[PBEsol] LuScFe8B2 (space group #191): ρ_ph(300 K) along the most conductive axis = 27.80 μΩ-cm, mean spin polarization of the phonon-limited electrical conductivity = 67 %, magnitude of the average transport spin polarization (electron–phonon scattering only) = 67 %, max. current spin polarization P_max over all directions (e–ph scattering only) = 77 %